Computed values

Crystal & Symmetry & Functional & Remark & Result \\
\hline
Zn2GeSiN4 & I-4 & r2SCAN & - & elastic constant (C16) 1.4 GPa \\
tetragonal LaOCl & - & r2SCAN & - & elastic constant (C11) 141 GPa; elastic constant (C12) 52.1 GPa; elastic constant (C13) 55.2 GPa; elastic constant (C33) 93.2 GPa; elastic constant (C44) 32.9 GPa; elastic constant (C66) 58.1 GPa \\
GaPOSe3 & P1, no. 1 & r2SCAN & - & elastic constant (C11) 46.6 GPa; elastic constant (C12) 3.7 GPa; elastic constant (C13) 25.0 GPa; elastic constant (C22) 40.3 GPa; elastic constant (C23) 22.4 GPa; elastic constant (C33) 47.8 GPa \\
Ni2MnGe & P4/mmm, no. 123 & r2SCAN & - & elastic constant (C11) 240 GPa; elastic constant (C12) 92.7 GPa; elastic constant (C13) 148 GPa; elastic constant (C33) 216 GPa; elastic constant (C44) 96.2 GPa; elastic constant (C66) 95.2 GPa \\
BaGa2O4 & P63, no. 173 & r2SCAN & - & elastic constant (C11) 136 GPa; elastic constant (C12) 71.0 GPa; elastic constant (C13) 48.8 GPa; elastic constant (C33) 119 GPa; elastic constant (C44) 37.8 GPa \\
CuAu2Zn6 & C2/m & r2SCAN & - & elastic constant (C11) 181 GPa; elastic constant (C12) 110 GPa; elastic constant (C13) 83.4 GPa; elastic constant (C22) 147 GPa; elastic constant (C23) 108 GPa; elastic constant (C33) 168 GPa \\
Sr2Pd3CuAs4 & P-4m2, no. 115 & r2SCAN & - & elastic constant (C11) 131 GPa; elastic constant (C12) 59.0 GPa; elastic constant (C13) 79.5 GPa; elastic constant (C33) 136 GPa; elastic constant (C44) 38.2 GPa; elastic constant (C66) 23.9 GPa \\
La7Ni16 & I-42m, no. 121 & r2SCAN & - & elastic constant (C11) 132 GPa; elastic constant (C12) 87.2 GPa; elastic constant (C13) 96.1 GPa; elastic constant (C33) 130 GPa; elastic constant (C44) 36.5 GPa; elastic constant (C66) 34.8 GPa \\
AuAsS & Pca21, no. 29 & r2SCAN+rVV10 & - & elastic constant (C11) 36.4 GPa; elastic constant (C12) 23.2 GPa; elastic constant (C13) 31.2 GPa; elastic constant (C22) 179 GPa; elastic constant (C23) 26.5 GPa; elastic constant (C33) 145 GPa \\
HfNbAg2Ge4 & P4mm & r2SCAN & - & elastic constant (C11) 205 GPa; elastic constant (C12) 126 GPa; elastic constant (C13) 81.9 GPa; elastic constant (C33) 169 GPa; elastic constant (C44) 67.4 GPa; elastic constant (C66) 114 GPa \\
Mg7Rh2Sn2 & Immm & r2SCAN & - & elastic constant (C11) 113 GPa; elastic constant (C12) 46.4 GPa; elastic constant (C13) 44.5 GPa; elastic constant (C22) 115 GPa; elastic constant (C23) 60.9 GPa; elastic constant (C33) 71.1 GPa \\
Ca3Mg5 & Cmmm, no. 65 & r2SCAN & - & elastic constant (C44) 7.4 GPa; elastic constant (C55) 32.8 GPa; elastic constant (C66) 28.5 GPa \\
Cu5(SeO3)4Cl2 & P21/c & r2SCAN & - & elastic constant (C44) 27.3 GPa; elastic constant (C55) 23.3 GPa; elastic constant (C66) 13.9 GPa; elastic constant (C15) 15.2 GPa; elastic constant (C25) -0.6 GPa; elastic constant (C35) 14.0 GPa \\
Sr12Au6Al & Im-3, no. 204 & r2SCAN & - & elastic constant (C11) 39.3 GPa; elastic constant (C12) 12.9 GPa; elastic constant (C44) 5.5 GPa \\
Y3InTe2 & Immm, no. 71 & r2SCAN+rVV10 & - & elastic constant (C11) 92.5 GPa; elastic constant (C12) 15.4 GPa; elastic constant (C13) 65.6 GPa; elastic constant (C22) 157 GPa; elastic constant (C23) 15.8 GPa; elastic constant (C33) 105 GPa \\
LaScO2S & P4mm, no. 99 & r2SCAN & - & elastic constant (C11) 193 GPa; elastic constant (C12) 69.9 GPa; elastic constant (C13) 70.1 GPa; elastic constant (C33) 114 GPa; elastic constant (C44) 23.3 GPa; elastic constant (C66) 83.0 GPa \\
B2S3 & Cc, no. 9 & r2SCAN & - & elastic constant (C46) -4.1 GPa \\
Mg3In7 & C2/m & r2SCAN & - & elastic constant (C44) 10.7 GPa; elastic constant (C55) 11.1 GPa; elastic constant (C66) 10.6 GPa; elastic constant (C15) -0.4 GPa; elastic constant (C25) -1.3 GPa; elastic constant (C35) 2.6 GPa \\
Ti3CrPt12 & P4/mmm & r2SCAN & - & elastic constant (C11) 357 GPa; elastic constant (C12) 197 GPa; elastic constant (C13) 194 GPa; elastic constant (C33) 355 GPa; elastic constant (C44) 133 GPa; elastic constant (C66) 140 GPa \\
Sr4ZnIn & P4/mmm, no. 123 & r2SCAN & - & elastic constant (C11) 39.6 GPa; elastic constant (C12) 8.1 GPa; elastic constant (C13) 12.8 GPa; elastic constant (C33) 28.1 GPa; elastic constant (C44) 13.4 GPa; elastic constant (C66) 16.2 GPa \\
AuGe2SiP4 & Fmm2, no. 42 & r2SCAN & - & elastic constant (C11) 120 GPa; elastic constant (C12) 56.0 GPa; elastic constant (C13) 45.3 GPa; elastic constant (C22) 160 GPa; elastic constant (C23) 78.2 GPa; elastic constant (C33) 99.3 GPa \\
CuAu2F12 & C2/c, no. 15 & r2SCAN & - & elastic constant (C11) 81.4 GPa; elastic constant (C12) 30.3 GPa; elastic constant (C13) 22.3 GPa; elastic constant (C22) 56.0 GPa; elastic constant (C23) 17.5 GPa; elastic constant (C33) 47.9 GPa \\
La2Zn3Ga5 & P-4m2, no. 115 & r2SCAN & - & elastic constant (C11) 121 GPa; elastic constant (C12) 43.5 GPa; elastic constant (C13) 61.4 GPa; elastic constant (C33) 121 GPa; elastic constant (C44) 51.5 GPa; elastic constant (C66) 46.1 GPa \\
Co4RhS8 & C2/m, no. 12 & r2SCAN & - & elastic constant (C44) 67.3 GPa; elastic constant (C55) 49.2 GPa; elastic constant (C66) 46.5 GPa; elastic constant (C15) -1.2 GPa; elastic constant (C25) 7.2 GPa; elastic constant (C35) 7.6 GPa \\
In7Ga2Sn2 & C2/m & r2SCAN & elastically unstable & elastic constant (C46) -4.0 GPa \\
Ba2GdMoO6 & C2/m, no. 12 & r2SCAN+U & - & elastic constant (C46) 0.1 GPa \\
C10H12Br10S8 & P-1, no. 2 & r2SCAN+rVV10 & - & elastic constant (C11) 22.5 GPa; elastic constant (C12) 11.1 GPa; elastic constant (C13) 6.2 GPa; elastic constant (C22) 18.4 GPa; elastic constant (C23) 3.5 GPa; elastic constant (C33) 26.4 GPa \\
C6H6AgClN4O4 & P-1, no. 2 & r2SCAN+rVV10 & - & elastic constant (C24) 7.6 GPa; elastic constant (C25) 8.3 GPa; elastic constant (C26) 9.6 GPa; elastic constant (C34) 16.5 GPa; elastic constant (C35) 34.9 GPa; elastic constant (C36) 8.7 GPa \\
Rb2Cr3As3 & Amm2, no. 38 & r2SCAN & - & elastic constant (C44) 19.0 GPa; elastic constant (C55) 13.5 GPa; elastic constant (C66) 14.7 GPa \\
TaNbPdAu & P4mm & r2SCAN & elastically unstable & elastic constant (C11) 178 GPa; elastic constant (C12) 276 GPa; elastic constant (C13) 162 GPa; elastic constant (C33) 305 GPa; elastic constant (C44) 84.3 GPa; elastic constant (C66) 61.7 GPa \\
orthorhombic perovskite CaIrO3 & - & r2SCAN & - & elastic constant (C11) 321 GPa; elastic constant (C12) 141 GPa; elastic constant (C13) 191 GPa; elastic constant (C22) 318 GPa; elastic constant (C23) 113 GPa; elastic constant (C33) 249 GPa \\
C9H4Cl6O4 & P21, no. 4 & r2SCAN+rVV10 & - & elastic constant (C44) 9.8 GPa; elastic constant (C55) 10.6 GPa; elastic constant (C66) 7.5 GPa; elastic constant (C15) -4.9 GPa; elastic constant (C25) -0.3 GPa; elastic constant (C35) -2.8 GPa \\